Calculated properties

compound  system  theory  remark  e²Qq/h (¹⁴N) [MHz]
AlN  Zr substituting for Al (Zr(Al)), charge 0, spin 1/2, about Cs symmetry, nucleus: N with 3 Al at 1.85 to 1.87 Å and 1 Zr at 2.13 Å, 2.13 Å from the atom with the most spin  PBEsol on HSE06 geometries  the sign means little, as η is near 1  0.51